DFT results

crystal; space group; system; method; remark; electron band mass [m₀]
C5H5FBrN; P2_1/m; at 6 GPa; HSE06+D3; -; 1.26
AgH2OCl; Pmma; -2% biaxial strain in the (001) plane; DFT-PBEsol; -; 0.35
Pb2Zn2S3Te; Amm2; on the lattice of Pb2Cd2S3Te; DFT-r2SCAN; -; 0.56
Ga4C2SSe; I-4; on the lattice of Al4C2SSe; DFT-r2SCAN; -; 0.32
niobium pentafluoride; P4/n; -; rev-vdW-DF2; -; 3.24
C5FeSe5; C2/c; -; r2SCAN+rVV10; -; 3.08
scheelite SrWO4; I41/a; +1.5% shear strain between [001] and [100]; DFT-PBEsol; -; 2.91
RbMgAs; P4/nmm; on the lattice of RbMgSb; DFT-PBEsol; -; 0.10
C6H18B3Cl6N3Ge3; R3c; -; DFT (LDA); doubtful; 1.52
AlN; F-43m; +3% shear strain between [110] and [001]; DFT (LDA); doubtful; 0.37
dry ice (carbon dioxide); -; -; r2SCAN+D3(BJ); -; 0.70
InAl3P4; Amm2; on the lattice of GaAl3P4; GLLB-SC; -; 0.34
CsCu2P; I4_1/amd; at 0.5 GPa; DFT-HSE06; -; 0.42
Al6Te2Se3S; P3m1; +2% biaxial strain in the (0001) plane, other dimensions held; TM; -; 0.48
BaHfPb2O6; P4mm; -; optPBE-vdW; -; 0.20
Cs2ScAgCl6; Fm-3m; -; DFT-PBEsol; doubtful; 6.58